According to TASK, interstitial H near the interface of amorphous HfO2 on amorphous In2O3 (3.4 Å into the amorphous HfO2 from interface 1, bonded to 1 O at charge +1, bonded to 2 Hf at charge -1) (remark: one site in one model; shallow levels aren't counted; its depth differs with its charge) has a charge state stable throughout the band gap of amorphous In2O3 of 1 e.